Computed values

Task: estimate the PET-OMat-S (machine-learned potential) result for Pb₄CdSnS₆ (space group P2/m, no. 10).
Answer: E_f -0.5 eV/atom